| Compound | Space group | System | Functional | Volume per atom [Å^3/atom] |
|---|---|---|---|---|
| Rb₂Ta₃S₆ | P-62m | spin-restricted | r2SCAN+rVV10 | 22.0 |